{"formula": "orthorhombic Ni3Si4Zr2", "sg": "#64", "case": "r2SCAN cell and atomic positions, with b > c > a", "xc": "LAK + Boltzmann transport with a constant mean free path", "remark": "not checked against measurements", "transverse orbital magnetoresistance ratio averaged over three axes for field times mean free path of 100 T nm [%]": 2.0, "transverse orbital magnetoresistance ratio averaged over three axes for field times mean free path of 1000 T nm [%]": 50, "orbital Δρ/ρ (B ∥ I, three-axis average, Bℓ = 100 T nm) [%]": 0.77, "orbital Δρ/ρ (B ∥ I, three-axis average, Bℓ = 1000 T nm) [%]": 17}
{"formula": "hydroxylated (-111) surface of monoclinic HfO2 with 2.3 terminal OH/nm² and 2.3 bridging OH/nm²", "case": "band of the bend of OH bonded to Hf (mixed with the torsion of OH bonded to Hf; the higher in wavenumber of 2 such; one mode per cell) at the reacting site after the step Mo(CO)6 → Mo(CO)5* + CO, 1.3 nm² supercell", "xc": "r2SCAN+rVV10", "remark": "the product may have lower forms", "relative weight of the specified vibration in the band [%]": 68}
{"formula": "oxidation of the Si-Ge bond in the SiGe cluster model SiH2(OH)-Ge(SiH3)3 by aqueous peracetic acid", "case": "with 3 extra water molecules treated explicitly, 1 mol L⁻¹ etchant, oxidation via a multistep mechanism", "xc": "PBE0-D3(BJ)/SMD//B3LYP-D4", "remark": "this method missed its lab check; the change with temperature is unreliable; ωB97M-V's barriers for Ge and SiGe are far above those from measured etch rates", "log10 of the reaction rate per bond in 1/s from the Eyring equation at 80 °C with 1 M etchant": 1.3}
{"formula": "GaN (space group P6_3mc) doped with 6.1×10²⁰ cm⁻³ of Be replacing 1.39% of the Ga atoms", "case": "periodic neutral impurities, r2SCAN lattice of the undoped host, spin-orbit coupling neglected", "xc": "TASK on r2SCAN geometries", "remark": "the same calculation in HSE06 missed its lab check", "calculated Δ(EC − EV) on doping for the host-like band edges [eV]": -0.012}
{"formula": "undoped tetragonal ZrO2 (P42/nmc) with charge-uncompensated vacancies on 1.56% of O sites", "case": "lattice-matched to the (001) plane of the polar phase at -2% biaxial strain, in its own lowest-energy orientation, Zr32O63 supercell", "xc": "r2SCAN", "remark": "not checked against measurements", "orientationally averaged ε∞": 5.30}
{"formula": "perovskite SrTiO3 with 1 Sr replaced by La and 1 Ti by Al in a supercell of 4 formula units", "case": "lowest-energy configuration found, (001) film under -3% biaxial strain, space group P2", "xc": "LDA", "remark": "not checked against measurements; for one orientation of the dopants", "energy of the strained cell relative to the stress-free cell [meV per formula unit]": 87.9, "mean of the two in-plane principal stresses (tension taken as positive) [GPa]": -10.1}
{"formula": "cyclo[CH2CH2CH2CH2CH2CH2] in the adsorbed state on the (210) facet of TiSi terminated by silicon (Miller indices for b < c < a)", "xc": "detailed balance with unit sticking on optB88-vdW//rev-vdW-DF2", "remark": "the same calculation in rev-vdW-DF2 missed its lab check on binding energies", "log10 of the rate constant for desorption in s⁻¹ at 200 °C": 8.8, "log10 of the rate constant for desorption in s⁻¹ at 300 °C": 10.0, "log10 of the rate constant for desorption in s⁻¹ at 400 °C": 10.7}
{"formula": "H-passivated Si0.5Ge0.5(001)-2×1, except at the reaction site, pseudomorphic to Si with −2.0% in-plane strain", "case": "reaction Cl* + H* → HCl(g) (recombinative desorption) at the two atoms of one dimer (Si-Cl and Ge-H), surface cell area 2.36 nm²", "xc": "RPBE//r2SCAN+rVV10", "remark": "not checked against measurements; one random arrangement of the alloy", "net reaction energy to the desorbed, separated products [eV]": 1.92}
{"formula": "gallium mononitride", "case": "O(N) center, q = +1, n_def = 1 × 10²⁰ cm⁻³, no scattering by free carriers", "xc": "r2SCAN + T-matrix and Boltzmann transport", "remark": "this method missed its lab check on dopants that give free carriers; the defect's scattering is probably a little low", "average defect scattering rate of 1 THz phonons from the force-constant difference alone [ns⁻¹]": 0.0048, "average defect scattering rate of 1.5 THz phonons from the force-constant difference alone [ns⁻¹]": 0.028, "average defect scattering rate of 2 THz phonons from the force-constant difference alone [ns⁻¹]": 0.10, "average defect scattering rate of 3 THz phonons from the force-constant difference alone [ns⁻¹]": 0.82, "average defect scattering rate of 4 THz phonons from the force-constant difference alone [ns⁻¹]": 7.4, "average defect scattering rate of 6 THz phonons from the force-constant difference alone [ns⁻¹]": 17}
{"formula": "electron-impact fragmentation of Ge(O)H gas into the cation GeH⁺ and the atomic anion O⁻", "xc": "ωB97M-V//ωB97X-D3(BJ)", "remark": "not checked against measurements", "thermochemical reaction threshold ΔE(0 K) [eV]": 10.64}
{"formula": "beta-trisilicon tetranitride", "sg": "#176", "case": "Mg(Si)-H(i) associate, charge 0, spin 1/2, about Cs symmetry, nucleus: Mg with 4 N at 1.92 to 2.07 Å and 1 H at 2.12 Å, part of the defect, 1.94 Å from the atom with the most spin", "xc": "DD-PBE0 on HSE06 geometries", "CQ(²⁵Mg) [MHz]": 16.3, "Voronoi spin population of the atom [electrons]": -0.001}
{"formula": "H-terminated Si(100)-(2×1), one H per surface dimer atom", "case": "reaction hexyne → C6H10* (in which the surface's Si-Si bond parts; hexyne = 3-hexyne), 1.18 nm² surface unit cell", "xc": "r2SCAN+rVV10", "remark": "not checked against measurements", "final-state energy with products adsorbed, relative to reactants at infinite separation [eV]": -1.90}
{"formula": "gas-phase dissociation TiF4(thf)⁺ (in loosely held pieces) → TiF3(thf)⁺ + F", "case": "thf: tetrahydrofuran", "xc": "ωB97M-V//ωB97X-D3(BJ)", "remark": "not checked against measurements", "dissociation energy at 0 K [eV]": 2.32}
{"formula": "reaction Ir(cod)(Cp)* → Ir(cyclo[CCHCHCHCH])(cod)* + H* on Ir(211)", "case": "cod: 1,5-cyclooctadiene", "xc": "rev-vdW-DF2", "breaking C-H bond distance at the TS [Å]": 1.39, "rigid-slab imaginary frequency at the first-order saddle point, given as a positive number [1/cm]": 350, "net Bader charge on the adsorbate in the activated complex [e]": 0.08, "zero-point energy correction to the forward activation energy [eV]": -0.14}
{"formula": "cubic germanium", "sg": "#227", "case": "substitutional Si solute on the Ge site at a coherent (111) twin boundary, charge state 0", "xc": "r2SCAN (VASP)", "remark": "not checked against measurements; no larger than its uncertainty", "change in fault energy per 1% of sites, estimated for a dilute random solid solution [mJ/m²]": -0.2}
{"formula": "interstitial H in amorphous Ga-Zn oxide (Ga:Zn = 1:1)", "case": "162-atom sample no. 3, Fermi level at the conduction band minimum, against ½H2", "xc": "r2SCAN", "remark": "a learned potential made the glass; not checked against measurements; includes a lasting rearrangement of the glass", "minimum E_form over sites (q = -1, hydroxyl next to 2 trapped electrons) [eV]": 0.07}
{"formula": "homoepitaxial Mo cluster of 4 atoms on Mo(110)", "case": "lowest-energy isomer identified, without surface reaction", "xc": "r2SCAN+rVV10", "remark": "this method missed its lab check", "cluster binding energy per atom vs. separated adatoms on the surface (positive = bound) [eV]": 0.41, "E_detach (one atom to an isolated adatom) [eV]": 0.82, "ΔE per atom relative to bulk metal [eV]": 0.73, "average binding energy per atom of the supported cluster, free-atom reference (positive = bound) [eV]": 5.26, "E_2 + E_2 − EN (adsorbed clusters, N the total number of atoms) [eV]": 0.87}
{"formula": "F-loss channel forming TaF⁻ in DEA to gaseous TaF2", "xc": "B2GP-PLYP-D3(BJ)//ωB97X-D3(BJ)", "remark": "not checked against measurements; a ground state's spin is unsure", "thermochemical reaction threshold ΔE(0 K) [eV]": 6.06}
{"formula": "La3Pt4", "sg": "R-3", "case": "r2SCAN structure", "xc": "LAK + Boltzmann transport with a constant relaxation time", "remark": "the same calculation in r2SCAN missed its lab check on Hall coefficients for a constant mean free path; the mean Hall coefficient's sign depends on the scattering that is assumed", "ordinary Hall coefficient for B ∥ a and ωcτ ≪ 1 at 295 K (RH < 0 for electrons) [×10⁻¹⁰ m³/C]": 1.91, "low-field ordinary Hall coeff. (295 K, B ∥ c, n-type negative) [×10⁻¹⁰ m³/C]": 12.3, "directional mean of the ordinary Hall coefficient for ωcτ ≪ 1 at 295 K (RH < 0 for electrons) [×10⁻¹⁰ m³/C]": 5.39}
{"formula": "a-Al2O3/a-SiO2 stack", "case": "O atom (bonded to 3 Al at 1.72 to 1.83 Å; 4.7 Å into the amorphous Al2O3 from the interface) in a stack", "xc": "PBEsol ΔSCF on HSE06 geometries", "remark": "atoms' shifts narrowly missed their lab check; one small model of the interface", "O 1s chemical shift from the average binding energy in the bulk-like region of the amorphous Al2O3 [eV]": -0.55, "initial-state O 1s core-level shift with respect to the average line position inside the a-Al2O3 [eV]": -0.73, "final-state (relaxation) component of the O 1s chemical shift referenced to the mean peak position inside the amorphous Al2O3 [eV]": 0.18}
{"formula": "gaseous ZrCp2Cl2⁻", "case": "doublet, anion of: dichlorobis(cyclopentadienyl)zirconium", "xc": "ωB97X-D3(BJ)", "minimum Zr–C distance between central atom and ligand [Å]": 2.460, "longest center-to-ligand Zr–C distance [Å]": 2.554, "Zr–Cl distance (center to ligand) [Å]": 2.548, "Cl-Zr-Cl bond angle [degrees]": 88, "∠(Cl–Zr–Cp_cent) [degrees]": 107, "Cp–Zr–Cp bond angle [degrees]": 132}
{"formula": "a-InGaZnO4 at a low density of 5.24 g/cm³", "case": "Zn atom (bonded to 4 O; 2.14 Å from the defect) at an O vacancy (charge 0; the missing O was bonded to 2 In and 2 Zn; nearest metals In at 1.7 Å, Zn at 1.9 Å, In at 2.1 Å, Zn at 2.1 Å and Ga at 3.4 Å)", "xc": "r2SCAN", "remark": "such values missed their lab check; a learned potential made the glass", "QCC C_Q for Zn-67 [MHz]": 34.6, "ηQ": 0.68}
{"formula": "the gas-phase dissociative ionization e⁻ + Ge(O)H2 → Ge(O)H⁺ (rearranged) + H + 2 e⁻", "xc": "CCSD(T)//ωB97X-D3(BJ)", "remark": "not checked against measurements", "thermochemical reaction threshold ΔE(0 K) [eV]": 8.67}
{"formula": "cyclo[CH2CH2CHCHCH] adsorbed on Co/Si-terminated CoSi2(110)", "xc": "RPBE//rev-vdW-DF2", "remark": "the same calculation in rev-vdW-DF2 missed its lab check", "formation energy ΔEf with respect to gaseous CH4 and H2 [eV]": 5.83}
{"formula": "gas-phase reaction RuCpH(CO)2 → RuCpH(CO) + CO", "xc": "ωB97M-V//PBE0-D3(BJ)", "remark": "this method missed its lab check", "BDE at 298 K [kJ/mol]": 227.3, "ΔG_rxn at 298 K and 1 bar [kJ/mol]": 178, "ΔG_rxn at 500 K and 1 bar [kJ/mol]": 145, "ΔG_rxn at 700 K and 1 bar [kJ/mol]": 111}
{"formula": "an isolated pair of neutral Cd and Os atoms", "case": "lowest electronic state found", "xc": "scalar-relativistic r2SCAN", "HOMO energy at 2.6 Å [eV]": -4.35}
{"formula": "rutile tin(IV) oxide", "sg": "#136", "case": "H(i) center, q = +1, defect density 1×10²⁰ cm⁻³, without phonon-carrier scattering, orientational average", "xc": "PBEsol (partly with r2SCAN force constants) + T-matrix and Boltzmann transport", "remark": "the same calculation in r2SCAN missed its lab check on dopants that give free carriers; the defect's scattering is probably a little low", "LTC at room temperature with the defect modelled as massless and altering only the interatomic force constants [W/m-K]": 33.8}
{"formula": "free pair of neutral chlorine and yttrium atoms", "case": "lowest-energy state found, with respect to the isolated atoms", "xc": "scalar-relativistic PBE0", "remark": "not checked against measurements", "interaction potential at an internuclear distance of 0.2 Å [eV]": 11977.8, "interaction potential at an internuclear distance of 0.25 Å [eV]": 7327.3, "interaction potential at an internuclear distance of 0.3 Å [eV]": 4791.6, "interaction potential at an internuclear distance of 0.35 Å [eV]": 3324.5, "interaction potential at an internuclear distance of 0.4 Å [eV]": 2397.8, "interaction potential at an internuclear distance of 0.45 Å [eV]": 1716.7}
{"formula": "cubic platinum", "sg": "#225", "case": "isolated [111] wire in vacuum, 0.73 nm in diameter,, 19-atom repeat unit", "xc": "RPBE on rescaled PBEsol geometries", "g(EF), electronic density of states per atom at the Fermi level [states/(eV atom)]": 1.57}
{"formula": "orthorhombic iridium monosilicide", "sg": "#62", "case": "(011) slab, outer planes as cut: Ir2/Ir2/Si2/Si2 at depths of 0.0/0.3/1.1/2.1 Å, axes: 5.6 × 3.3 × 6.3 Å", "xc": "rev-vdW-DF2", "remark": "not checked against measurements", "specific surface energy (at mid-range chemical potentials) [J m-2]": 3.02, "specific surface energy (Si-poor limit) [J m-2]": 2.71, "specific surface energy (Si-rich limit) [J m-2]": 3.33}
{"formula": "gaseous TiBr3⁻", "case": "triplet, anion of: titanium tribromide", "xc": "ωB97M-V//ωB97X-D3(BJ)", "remark": "the singlet is spin-contaminated, so the true gap is probably about twice this", "triplet-to-singlet electronic energy change [eV]": 0.31}
{"formula": "CO⁺ + Ni(CO)2(N2) + 2e⁻ fragmentation channel of gas-phase Ni(CO)3(N2) under electron impact", "xc": "ωB97M-V//ωB97X-D3(BJ)", "remark": "not checked against measurements", "thermochemical reaction threshold ΔE(0 K) [eV]": 15.17}